Crystal, Symmetry, Theory, r²SCAN bandgap including SOC [eV], lab value
Sr₂Si₅N₈, Pmn2₁, r²SCAN + spin-orbit coupling, 3.73, "optical gap = 4.4 eV (approximate, reflection spectrum)"